Computed values

According to GGA-PBEsol, LiC6 (P6/mmm) has an a-axis lattice constant of 4.313 Å, a lattice parameter c of 3.648 Å, a theoretical density of 2.232 g cm⁻³, a mean distance to the closest neighbouring atom of 1.562 Å and a smallest interatomic separation of 1.435 Å. As measured, it has a = 4.305, c = 3.706 Å (first-stage graphite intercalation compound). According to AM05, ordered Cd0.6Zn0.4S0.6Se0.4(11-20) (R3m, rhombohedral) (t_film = 6.1 Å) (remark: doubtful: it includes the strain energy of another functional's geometry) has an E_surf of 0.39 J/m². At the GGA-PBE level, Nb1 O7 Sc1 Y2 (Cm, monoclinic) shows an atomic volume of 16.1 A^3/atom. At the r2SCAN+D3(BJ) level, a free-standing 2D crystal of Mo1 Nb2 S10 W2 (Cm, monoclinic) (1-layer-thick film) shows a workfunction of 5.99 eV.